First-principles data

PdScSi2 (#63) was studied in r2SCAN meta-GGA, where its nearest neighbours (Si–Si) equals 2.33 Å, its nearest neighbours (Pd–Si) equals 2.34 Å and its nearest neighbours (Sc–Si) equals 2.84 Å.
Y2Pd2Sn (Immm) was studied in r2SCAN meta-GGA, where its absorption of a small sphere in water (400 to 700 nm) equals 21 μm²/μm³ and its absorption of a small sphere in water (700 to 1350 nm) equals 4.7 μm²/μm³.